When dissociation of adsorbed CH₂C into CHC* and H* on Si-terminated Mo₅Si₃(110) is calculated with r2SCAN+rVV10//rev-vdW-DF2 (remark: the same calculation in rev-vdW-DF2 missed its lab check; the barrier may be too low, as DFT didn't follow the whole path), the activation barrier from the adsorbed reactant is 1.20 eV.
When the reaction C2H5* → C2H4* + H* on Mo(110) is calculated with optB88-vdW//rev-vdW-DF2 (remark: the same calculation in rev-vdW-DF2 missed its lab check), the activation barrier from the adsorbed reactant is 0.34 eV.
When the reaction Al(CH3CH(CH2)CH3)I2* → Al(CH3CH(CH2)CH3)I* + I* on Al/Sc-terminated Al3Sc(111) is calculated with rev-vdW-DF2 (remark: this method missed its lab check), the activation barrier from the adsorbed reactant is 0.09 eV and the energy of the transition state relative to the gas-phase reactant is -2.36 eV.
We ran RPBE//rev-vdW-DF2 on cyclo[C(C(CH₂)₂)CCHC(CH₃)CHCH]_ad → cyclo[C(C(CH)(CH₂))CCHC(CH₃)CHCH]_ad + H_ad on the (101̄5) surface of Ru and found that its activation barrier from the adsorbed reactant is 0.46 eV.
We ran r2SCAN+rVV10//rev-vdW-DF2 on the reaction SiH2CH3* → SiHCH3* + H* on Si-terminated NbSi2(10-12) (remark: the same calculation in rev-vdW-DF2 missed its lab check; further bonds break past the saddle) and found that its activation barrier from the adsorbed reactant is 0.05 eV.
When *CH₃CHCH → *CH₃CCH + *H over Cu(111) is calculated with optB88-vdW//rev-vdW-DF2 (remark: the same calculation in rev-vdW-DF2 missed its lab check), the activation barrier from the adsorbed reactant is 1.01 eV.
When the reaction HCl* → Cl* + H* on Si-terminated CoSi2(111) precovered with 8.1 Cl per nm² (1.12 nm² cell) is calculated with RPBE//rev-vdW-DF2 (remark: the surface itself rearranges; the barrier may be too high, as the path starts above the reactants' lowest state), the activation barrier from the adsorbed reactant is 2.57 eV and the reverse activation barrier from the separately adsorbed products is 1.26 eV.
When scission of HCO* into CO* and H* on the (100) face of the δ phase of Ni₂Si terminated by Ni (axes b < a < c) is calculated with r2SCAN+rVV10//rev-vdW-DF2 (remark: the same calculation in rev-vdW-DF2 missed its lab check), the activation barrier from the adsorbed reactant is 1.11 eV.
When the reaction Al(CH₃)Br(a) → Al(CH₃)(a) + Br(a) on Al-terminated γ-TiAl(110) is calculated with rev-vdW-DF2 (remark: this method missed its lab check), the activation barrier from the adsorbed reactant is 0.08 eV.
We ran optB88-vdW//rev-vdW-DF2 on the reaction CH3CH* → CH3* + CH* on Al/Co-terminated CoAl(110) (remark: the same calculation in rev-vdW-DF2 missed its lab check) and found that its activation barrier from the adsorbed reactant is 1.13 eV.
We ran r2SCAN+rVV10//rev-vdW-DF2 on the TiSi(210) surface reaction SiH₃I* → SiH₂I* + H* (Si-terminated slab, cell edges b < c < a) (remark: the same calculation in rev-vdW-DF2 missed its lab check; it probably has a faster way to split) and found that its activation barrier from the adsorbed reactant is 0.22 eV and its energy of the transition state relative to the gas-phase reactant is -1.60 eV.
When the reaction Ni(CH2CHCH2)(Cp)* → Ni(CH2CHCH)(Cp)* + H* on Al/Ni-terminated NiAl(110) is calculated with RPBE//rev-vdW-DF2 (remark: the reactant is unbound in this method, so this means little), the activation barrier from the adsorbed reactant is 1.39 eV.
When Ti(HCl)(NH₂)(ads) → Ti(NH₂)(ads) + HCl(ads) on mixed-terminated (N/Ti) TiN(100) is calculated with optB88-vdW//rev-vdW-DF2 (remark: the same calculation in rev-vdW-DF2 missed its lab check; freeing the products takes more than this barrier; a reactant or product has no intact minimum), the activation barrier from the adsorbed reactant is 0.43 eV.
We ran r2SCAN+rVV10//rev-vdW-DF2 on the reaction Ta(N(CH3)2)(NH3)* → Ta(N(CH3)2)* + NH3* on N-terminated ε-TaN(10-11) (remark: the same calculation in rev-vdW-DF2 missed its lab check) and found that its activation barrier from the adsorbed reactant is 0.79 eV.
We ran rev-vdW-DF2 on the reaction CH3OH* → CH3O* + H* on Ni(111) (remark: this method missed its lab check) and found that its activation barrier from the adsorbed reactant is 0.90 eV and its energy of the transition state relative to the gas-phase reactant is 0.32 eV.
We ran r2SCAN+rVV10//rev-vdW-DF2 on the reaction CH3I* → CH3* + I* on Ru/Si-terminated CsCl-type RuSi(110) (remark: the same calculation in rev-vdW-DF2 missed its lab check) and found that its activation barrier from the adsorbed reactant is 0.96 eV and its energy of the transition state relative to the gas-phase reactant is 0.01 eV.